Task: estimate the MACE-MPA-0 (machine-learned potential) result for Lu_Zr (6-fold site) in hexagonal ZrO (1 in 18).
Answer: substitution energy -1.71 eV

Q: What does HSE06 give for C_N in Sc2AlN (scandium aluminum nitride) (P6_3/mmc) (12.5% C)?
A: The density of states within about 0.4 eV of the Fermi level is 0.406 states/eV per atom.

Q: What does PBEsol give for Rh3Co7 intermetallic (Amm2)?
A: The density of states within about 0.2 eV of the Fermi level is 1.131 states/eV per atom, the spin polarisation near the Fermi level is -17.22 %, the shear modulus (Hill average) is 117.2 GPa, the Young's modulus (Hill average) is 302.0 GPa, the largest spin moment on one atom is 1.790 μB and the Poisson's ratio (Hill average) is 0.288.

Q: What does HSE06 give for ScGaO3 (P63/mmc)?
A: The theoretical band gap is 3.82 eV.